Calculated properties

BaZrN2 (space group R-3m) was studied in BEEF-vdW (remark: without LO-TO splitting), where its top optical phonon equals 549 cm⁻¹.
PbBi2O6 (space group P-31m) was studied in r²SCAN, where its mean electron mass equals 0.39 electron masses.
HfNiGe2 (space group Pmn21) (-1.5% biaxial strain in the (100) plane) was studied in r²SCAN, where its longest distance from Ge to its first shell of neighbours equals 3.046 Å and its strain normal to the (100) plane equals 1.096 %.
Within v2-sregTM, Hf5Ge3 (space group P63/mcm) (-1.5% biaxial strain in the (0001) plane) is found to have a density of states within about 0.4 eV of the Fermi level of 0.507 states/eV per atom.
Within HISS, Ag6Ge2O7 (space group P2_1) (+2% strain applied along the [001] axis) is found to have a calculated smallest direct gap of 2.157 eV.
KMg4Bi3 (space group P4/mmm) was studied in TM, where its volume equals 30.7 Å³ per atom.
HgI (space group I4/mmm) (at 0.5 GPa) was studied in HSE06+D3, where its lattice constant a equals 4.942 Å, its lattice constant c equals 11.69 Å, its density equals 7.621 g/cm³, its mean distance to the nearest neighbour equals 2.683 Å, its shortest distance from Hg to its first shell of neighbours equals 2.623 Å and its longest distance from Hg to its first shell of neighbours equals 2.743 Å. Experiment gives HgI (Hg2Cl2 type, I4/mmm) at ambient pressure a = 4.924, c = 11.633 Å. Experiment gives HgI (tetragonal, I4/mmm) at ambient pressure a density of 7.7 g/cm³.
RbTl2TaSe4 (space group I-42m) was studied in optB88-vdW, where its volume equals 33.2 Å³ per atom.
CS2 (space group Cmce) was studied in rVV10 (remark: doubtful), where its hole mass (harmonic mean over directions) equals 1.030 m_e.
Within SevenNet-l3i5 (machine-learned potential), Mg2MoN3 (space group C2/c) is found to have a bulk modulus of 120 GPa.
Pd2NiSi4 (space group C2/m) (-0.8% strain applied along the [100] axis) was studied in HSE, where its calculated band gap equals 0.00 eV.
Within TASK, Sr2CaBi2 (space group Cmc21) is found to have a calculated smallest direct gap of 1.571 eV.